Simulation summary

transition-state theory on r2SCAN+rVV10 gives the reaction NH3(g) → NH2* + H* (dissociative adsorption) at neighbouring atoms of two dimers in one row (bare Si and bare Si) on clean Si(001) 2×1 (surface supercell of 2.36 nm²) (remark: this method missed its lab check on barriers; a state with two lone dangling bonds may have a lower, spin-polarized form) a log10(k/s⁻¹) from the adsorbed state at 400 °C of 7.1, a log10(k/s⁻¹) from the adsorbed state at 600 °C of 8.3, a log10(k/s⁻¹) from the adsorbed state at 800 °C of 9.1 and a log10(k/s⁻¹) from the adsorbed state at 1000 °C of 9.7.